IrRh2Ni (space group C2/m, monoclinic); DFT-r2SCAN; formation energy from the elements 0.0 eV atom⁻¹
C12H20CoN2O12 (space group P-1, triclinic); r2SCAN+U+rVV10; N 2p electron count per atom (filled states) 2.4; VBM-referenced center of mass of the occupied N 2p partial DOS -7.22 eV; H 1s electron count per atom (filled states) 0.5; VBM-referenced center of mass of the occupied H 1s partial DOS -7.01 eV; Co 3d electron count per atom (filled states) 7.2; VBM-referenced center of mass of the occupied Co 3d partial DOS -2.03 eV
C14H20Se4 (space group P2_1/c, monoclinic); r2SCAN+rVV10 shifted to the HSE06 gap; lowest photon energy with direct absorption coefficient α_dir ≥ 1 μm⁻¹ 4.16 eV; calculated onset–gap separation (E_onset − E_gap) 0.05 eV; lowest photon energy with direct absorption coefficient α_dir ≥ 10 μm⁻¹ 4.47 eV; direct contribution to the absorption coefficient at 589 nm 0.00 per μm; theoretical maximum power conversion efficiency of a 0.5 μm thick solar cell from direct absorption 0.0 %
SnRb2I2Br2 (space group I4/mmm, tetragonal); r2SCAN+rVV10; V/N 43 Å³/atom